Computed values

## ordered Mg0.2Zn0.8Se0.8Te0.2 (space group #44)
PET-MAD-S 1.6 (machine-learned potential) results
heat of formation: -0.9 eV/atom

## ZrMoS4 (space group #8)
LDA results
heat of formation: -1.4 eV/atom

## Hf2InN (space group P63/mmc)
LDA results
D(E) averaged from about 0.2 eV below to about 0.2 eV above EF: 0.360 states/eV per atom

## MgPbHgSnTe4 (space group #10)
r2SCAN results
heat of formation: -0.4 eV/atom

## ordered GaSb0.625As0.375 (space group #119)
PBEsol results
highest zone-center phonon frequency of the computed cell: 237.4 cm^-1
formation energy referenced to the F-43m phases of GaAs and GaSb: 29.02 meV atom⁻¹

## TiNb (space group Imma)
LAK results
D(E) averaged from about 0.2 eV below to about 0.2 eV above EF: 1.612 states/eV per atom
⟨vF⟩: 2.827 10⁵ m/s

## Sc3PdAg2 (space group P4/mmm)
r2SCAN results
lattice parameter a: 3.365 Å
lattice parameter c: 10.18 Å
theoretical density: 6.586 g/cm^3
mean nearest-neighbour distance: 2.909 Å

## NaYSeTe (space group #24), +1.6% biaxial strain in the (001) plane
HSE06 results
calculated energy band gap: 2.9 eV

## ordered AlP0.25As0.75 (space group #25), -4.5% uniaxial strain along [001], other dimensions held
r2SCAN results
mean nearest-neighbour distance: 2.381 Å
smallest first-neighbour distance of arsenic: 2.413 Å
first-shell As bond distance (max.): 2.427 Å

## ordered Sn0.25Si0.25Ge0.5 (space group #156), at 3 GPa
r2SCAN+SOC results
D(E) averaged from about 0.2 eV below to about 0.2 eV above EF: 0.058 states/eV per atom

## ZrCrGe (space group #139)
HSE06 results
V/N: 16 Å^3/atom

## Ti2Ir (space group #139)
HISS+SOC results
remark: without LO-TO splitting
highest optical phonon frequency at Γ: 410 cm^-1

## CsMgTlF4 (space group I4mm)
r2SCAN results
heat of formation: -3.0 eV/atom

## L12 Pt3In, +1.2% uniaxial strain along [001]
PBEsol results
D(E) averaged from about 0.2 eV below to about 0.2 eV above EF: 0.757 states/eV per atom
⟨vF⟩: 3.916 10⁵ m/s
total energy per atom referenced to zero strain: 1.270 meV atom⁻¹
applied uniaxial stress (σ > 0 for tension): 2.059 GPa

## Ga2AlAsSb2 (space group I-4m2), -2% uniaxial strain along [110]
PBEsol results
V/N: 21 Å^3/atom

## MgAl2Se4 (space group #111)
PBEsol results
static dielectric constant ε0: 8

## ordered PbS0.8Te0.2 (space group #119)
PBEsol results
directionally averaged hole effective mass (harmonic mean): 0.587 m₀

## Pb3Sn2S3Se2 (space group #160), at 2 GPa
LDA results
V/N: 25 Å^3/atom

## CuSn (space group #191)
HSE03 results
remark: without LO-TO splitting
highest optical phonon frequency at Γ: 189 cm^-1

## W (space group #223)
WC results
D(E) averaged from about 0.4 eV below to about 0.4 eV above EF: 0.445 states/eV per atom

## Nb2B (space group #160)
r2SCAN results
theoretical density: 7.638 g/cm^3
mean nearest-neighbour distance: 2.391 Å
lattice parameter a: 3.024 Å
lattice parameter c: 32.38 Å
mean radius of the first coordination shell around the niobium site: 2.824 Å

## K2CaCdSb2 (space group #115), +2.4% uniaxial strain along [100], other dimensions held
PBEsol results
total energy per atom referenced to zero strain: 2.789 meV atom⁻¹
applied uniaxial stress (σ > 0 for tension): 1.086 GPa

## Zr3IrZnNiAl3 (space group P-6)
PET-OMat-S (machine-learned potential) results
remark: doubtful: it relaxed to a cell whose proportions differ from the given one's by over 8%
bulk modulus: 127 GPa

## Hg3ZnSe4 (space group I-42m)
LDA results
bulk modulus: 60 GPa